Simulation summary

| formula | symmetry | system | theory | remark | result |
|---|---|---|---|---|---|
| Al3Sc | Pm-3m | Ti on Sc's site at the antiphase boundary on (111), with a shift of 1/2[1-10] | DFT-r2SCAN | - | Bader charge of Ti at the site nearest the fault plane 0.89 e; shortest interatomic distance from Ti at the site adjacent to the fault plane (closest site) 2.733 Å; Bader charge of Ti far from the fault 0.94 e; nearest-neighbor distance of Ti far from the fault 2.847 Å; ΔV_rel at a site remote from the fault plane -6.7 Å³ |
| the reaction MoO(OH)* → MoO* + OH* on Mo(111) | - | - | RPBE//rev-vdW-DF2 | no saddle was found on the path | energy barrier of the proposed pathway from the adsorbed reactant 0.42 eV |
| gas-phase reaction BMe3(PMe3) → BMe3 + PMe3 | - | - | a collision-limit estimate on r2SCAN-D4//PBE0-D3(BJ) | not checked against measurements; at the collision or kT/h limit | upper-limit estimate of log10(k_∞ / s⁻¹) at T = 400 °C 13.1 |
| amorphous InZnO_x (In/Zn = 1/3) | - | O atom (bonded to 1 In and 3 Zn at 1.97 to 2.07 Å), defect-free, quenched sample 2 | r2SCAN with semicore states | such values missed their lab check; a learned potential made the glass | C_Q (e²qQ/h) of ¹⁷O -2.65 MHz |
| amorphous InGaZnO4 | - | H on metal at an O vacancy holding one H (charge -1; with two electrons trapped on metals) | LAK on r2SCAN geometries | such values missed their lab check, which had only other elements; a learned potential made the glass; some sites may ionize in a larger cell; some sites aren't minima in HSE06; some sites include a lasting rearrangement of the glass; most sites are probably less stable than at charge +1 | size of the quadrupole coupling C_Q of ²H (mean over the 7 sites where it's bonded to 2 In) 0.065 MHz; size of the quadrupole coupling C_Q of ²H (mean over the 6 sites where it's bonded to 1 In and 1 Ga) 0.076 MHz; size of the quadrupole coupling C_Q of ²H (mean over the 9 sites where it's bonded to 1 In and 1 Zn) 0.060 MHz; size of the quadrupole coupling C_Q of ²H (mean over the 4 sites where it's bonded to 2 Zn) 0.062 MHz |
| the reaction SiCl2* → SiCl* + Cl* on Ni/Si-terminated NiSi(010) (axes b < a < c) | - | - | r2SCAN+rVV10//rev-vdW-DF2 | not checked against measurements | reaction energy with each species adsorbed separately -0.32 eV |
| elemental silicon-I | - | As interstitial defect (As_{i}), net spin 1 μB at charge 0 and 0 μB at charge -1 | HISS | such values missed their lab check | vertical optical emission energy, conduction band to defect, charge 0 before capture 0.27 eV; vertical photoionization energy for electron emission from charge state -1 0.55 eV; E_em^vert (h⁺ capture, initial q = -1) 0.86 eV; vertical optical transition energy for hole ionization at q = 0 1.15 eV |
| gaseous GaCl2(SMe) | - | name: dichloro(methanethiolato)gallium | ωB97X-D3(BJ) | - | distance between the central Ga atom and a coordinating Cl atom 2.118 Å; Ga–S separation 2.156 Å; ∠Cl–Ga–Cl 118 °; smallest angle between Ga–Cl and Ga–S bonds at the same Ga atom 120 °; ∠(Cl–Ga–S)_max 122 ° |
| amorphous HfO2 with 6.7 OH/nm² | - | tetrakis(dimethylamido)hafnium adsorbed on a full inhibitor layer of butanethiol (bound by BuSH + OH* → C4H9S* + H2O; 3.3 per nm²), 1.19 nm² cell | transition-state theory on rev-vdW-DF2//r2SCAN+rVV10 | not checked against measurements; one patch of a glass that a learned potential made; with estimated vibrations | Arrhenius activation energy E_a,des for desorption of the intact molecule, T = 250 °C 0.65 eV; log10 of the first-order rate constant for molecular desorption in s⁻¹ at 150 °C 11.3; log10 of the first-order rate constant for molecular desorption in s⁻¹ at 250 °C 12.8 |
| reduced-density amorphous SiO2 | - | one H2O molecule, at one cell's bottleneck, in a ring of 7 Si and 7 O atoms, centred 2.38 Å from the nearest atom of the undisturbed glass, closest contact H to O 1.89 Å | rev-vdW-DF2 on r2SCAN+rVV10 geometries | not checked against measurements; the glass is a bond-switching model; one of the path's saddles is unconfirmed, so the barrier may be too low; a lower path may be missing | permeation energy barrier ΔE_perm (top of the easiest pathway through the glass, with the free gas as zero) 0.06 eV; E_a for diffusion (highest transition state on the easiest route through the glass vs. the most stable site) 0.53 eV |
| hydroxylated m-ZrO2(-111) with 4.5 bridging OH/nm² | - | H2 adsorbed on a full inhibitor layer of bis(dimethylamino)dimethylsilane (bound by SiMe2(NMe2)2 + H* → SiC4H12N* + C2H7N; 2.3 per nm²), 1.33 nm² cell | r2SCAN+rVV10 | - | change in the cell's dipole moment on adsorption (positive if its positive end points outward) 0.06 e Å; shift in the adsorption energy due to zero-point vibrations 0.11 eV; harmonic entropy change of adsorption, ΔS_ads(250 °C, 1 bar) -104 J/(mol K) |
| InAl7N8 | Cm | Ca on In's site, an ordered alloy, with the pure elements as reservoirs | DFT-HSE06 | a lower state may be missing; not checked against measurements | formation energy with the Fermi level at midgap 0.08 eV; favored charge state for the Fermi level at the gap center -1 e; defect formation energy of the +1 charge state for E_F at the valence band edge 0.74 eV; defect formation energy of the 0 charge state for E_F at the valence band edge 1.21 eV; defect formation energy of the -1 charge state for E_F at the valence band edge 2.35 eV |
| antipolar o-Hf0.5Zr0.5O2 (Pbca) with 6.25% Y cation substitution compensated by 1.56% vacancies on the O sublattice | - | clamped to the polar phase's (111) plane at +2% biaxial strain, in its own lowest orientation, one quasi-random Hf15Zr15Y2O63 cell | r2SCAN+rVV10 | - | effective coordination number (ECN) of Y 6.4; mean bond distance of Y to its bonded neighbours 2.278 Å; effective coordination number (ECN) of Hf 6.7; mean bond distance of Hf to its bonded neighbours 2.145 Å; effective coordination number (ECN) of Zr 6.6; mean bond distance of Zr to its bonded neighbours 2.158 Å |
| Al substituting for Ga, with H added, near the a-HfO2/a-InGaZnO4 interface | - | 1.0 Å into the amorphous InGaZnO4 from interface 1 | DFT-r2SCAN | one site in one model; this method missed its lab check | oxygen-hydrogen bond length, charge state +1 0.992 Å; harmonic O-H stretch wavenumber, charge state +1 3210 1/cm; O-H stretching-mode wavenumber including anharmonicity, charge state +1 2857 1/cm; harmonic O-D stretch wavenumber at charge state +1 2337 1/cm; anharmonic stretch wavenumber of the O-D bond, charge +1 2154 1/cm |
| hydrogenated amorphous silicon carbonitride (SiCN:H) with 39% H (modelled as Si36N22C28H54) | - | reaction Si-CH3 + HCl → Si-Cl + CH4 of one molecule with one Si-CH3 bond, at one 1.86 Å bond picked as typical, with the attacked Si bonded to 2 N and 2 C, and the leaving C to 3 H and 1 Si at angles of 110°, 110° and 113° to the bond | r2SCAN+rVV10 | not checked against measurements; the glass is a bond-switching model | energy of the molecular precursor state relative to the gas-phase molecule plus the empty glass -0.23 eV |
| O elimination from cyclo[CH(O)CH2CH2CHCHCH]* on Ru(0001) to give chd* + O* | - | chd: 1,3-cyclohexadiene | harmonic transition-state theory on RPBE//rev-vdW-DF2 | - | log10 k_f(200 °C) in s⁻¹ 7.2; log10 k_f(300 °C) in s⁻¹ 8.4; log10 k_f(400 °C) in s⁻¹ 9.2; 300 °C reverse rate constant per site at unit coverages, log10(k/s⁻¹) 1.3 |
| polar orthorhombic (space group No. 29) ZrO2 co-substituted with Gd (6.25% of cation sites) and Ce (3.12% of cation sites) plus compensating O-site vacancies (1.56% of O sites) | - | stress-free, one quasi-random Zr29Gd2CeO63 cell, uniform polarization reversal with the polar and spacer layers swapping roles | r2SCAN+rVV10 | not checked against measurements | switching barrier E_b 32.3 meV per formula unit; energy offset of the reversed-polarization state from the starting state, without dopant migration 21.6 meV per formula unit; P_s = ΔP/2 along the c axis 44.5 μC cm⁻² |
| gas-phase dissociative electron attachment e⁻ + AlMe(NMe2) → Al(NMe2) + CH3⁻ | - | - | r2SCAN-D4//ωB97X-D3(BJ) | not checked against measurements | 0 K thermochemical threshold energy 1.90 eV |
| gaseous AlMe2(Me-amd) | - | name: (N,N'-dimethylacetamidinato)dimethylaluminium | ωB97M-V//ωB97X-D3(BJ) | - | energy of the relaxed cation relative to the cation at the neutral geometry -0.29 eV |
| rutile TiO2 | - | (111) film strained 50% of the way to the lattice of RuO2, space group C2/m, the ideal rutile cell's axes a ≤ b, single domain at 0 K and fixed strain | r2SCAN+rVV10 with PBEsol's Born charges and ε∞ | this method missed its lab check; its symmetry isn't settled; undoped rutile TiO2 comes out much too soft | mean static relative permittivity 248; static out-of-plane permittivity 290; static dielectric constant along a 188; zero-frequency dielectric constant for E ∥ b 188; static k value in the c direction 368 |
| SiO2 on Si(111) (model 2) | - | Si dangling bond (backed by three Si, a centre of the Pb family) near the interface, 1.6 Å into the Si from interface 1 | DFT-HSE06 | one site in one model; this method missed its lab check | a_iso (29Si, atom with the most spin, q = 0) -277.1 MHz |
| ruthenium monoaluminide | Pm-3m | Ru_Al–V_Al defect complex | DFT-PBEsol | the same calculation in r2SCAN missed its lab check on diffusion in compounds; its lowest form is Ru vacancy plus 2 × Ru on Al's site; uses lower magnetic states in which it wasn't relaxed | diffusion energy barrier 2.79 eV; activation energy for diffusion (formation + migration), stoichiometric crystal at 300 °C 5.74 eV; activated-state energy for the defect jump, measured from the unreconstructed structure 1.32 eV |
| α-PbO2-type TiO2 with 1 Sb for Ti and 1 N for O in 8 formula units | - | lowest arrangement found, stress-free | DFT-PBEsol | the same calculation in r2SCAN+rVV10 missed its lab check; these methods wrongly put other TiO2 phases below rutile; the α-PbO2-type cell's phonons weren't tested | E_rel (rutile reference) -14.8 meV per formula unit |
| gas-phase reaction S(NMe2)2 → SH(NMe2) + MeN=CH2 | - | - | r2SCAN-D4//PBE0-D3(BJ) | not checked against measurements | reaction enthalpy at 298 K 65.7 kJ mol⁻¹ |
| Cu–In pair (neutral atoms, isolated) | - | lowest electronic state found, relative to the separate atoms | scalar-relativistic LDA | not checked against measurements | energy relative to the separated atoms at R = 0.7 Å 645.2 eV; energy relative to the separated atoms at R = 0.8 Å 393.9 eV; energy relative to the separated atoms at R = 0.9 Å 247.6 eV; energy relative to the separated atoms at R = 1 Å 156.7 eV; energy relative to the separated atoms at R = 1.1 Å 98.28 eV; energy relative to the separated atoms at R = 1.2 Å 61.38 eV |
| CH3OH(a) → CH3(a) + OH(a), TiN(100), N/Ti termination | - | - | optB88-vdW//rev-vdW-DF2 | the same calculation in rev-vdW-DF2 missed its lab check | reaction barrier measured from the adsorbed reactant 1.18 eV; transition-state energy relative to the gas-phase reactant 0.39 eV |
| reaction AgCl(NH3)(g) + e⁻ → AgCl(g) + NH3⁺(g) + 2e⁻ | - | - | CCSD(T)//ωB97X-D3(BJ) | not checked against measurements | 0 K thermochemical threshold energy 11.45 eV |
| a 6-atom Ti cluster on a free monolayer of MoS2, with one top S in 16 missing | - | - | r2SCAN+rVV10 | this method missed its lab check; reactions weren't searched for, so a lower one may exist | energy of a surface-bond-breaking form relative to the ground-state intact form -4.63 eV |
| amorphous GaZnO_x (Ga/Zn = 1/5) | - | O atom (bonded to 1 Ga and 2 Zn; 3.24 Å from the defect) at an O vacancy (charge 0; the missing O was bonded to 4 Zn; nearest metals Zn at 1.6 Å, Zn at 1.7 Å, Zn at 1.7 Å, Zn at 1.9 Å and Zn at 3.7 Å) | DFT-r2SCAN | such values missed their lab check; a learned potential made the glass | C_Q (e²qQ/h) of ¹⁷O 4.05 MHz; EFG asymmetry parameter η 0.87 |
| amorphous Si40O40N18C10H14 cell representing SiOCN with 11 at.% H | - | one Xe atom, at one cell's bottleneck, in a ring of 9 Si, 2 C, 4 N and 3 O atoms, centred 1.67 Å from the nearest atom of the undisturbed glass, closest contact Xe to H 2.48 Å | r2SCAN+rVV10 | not checked against measurements; the glass is a bond-switching model | permeation energy barrier ΔE_perm (top of the easiest pathway through the glass, with the free gas as zero) 2.58 eV; E_a for diffusion (highest transition state on the easiest route through the glass vs. the most stable site) 2.99 eV; zero-point energy correction to the permeation barrier 0.02 eV |
| ruthenium monosilicide | Pm-3m | substrate-free layer, 0.73 nm thick, parallel to the (100) plane, 5 atomic layers, both faces Si-terminated | DFT-r2SCAN | magnetic here, unlike the bulk, perhaps spuriously | N(E_F) 0.384 states/(eV atom) |
| amorphous InGaO_x (In/Ga = 1/1) | - | Ga atom (neighbours O at 1.83, 1.85 and 1.89 Å; H at 1.64 Å; nearest metal In at 3.16 Å; 1.64 Å from the defect) at an O vacancy holding two H (charge 0; as two H on metals; the missing O was bonded to 1 In and 2 Ga; nearest metals Ga at 1.9 Å, Ga at 2.0 Å, In at 2.2 Å, In at 3.5 Å and Ga at 3.7 Å) | DFT-r2SCAN | not checked against measurements; a learned potential made the glass; with the core hole its sign may differ | Ga 1s binding energy shift in the initial-state approximation, relative to the Ga mean in the pristine film 0.33 eV; initial-state ΔBE(Ga 1s) vs. the same atom without the defect 0.30 eV |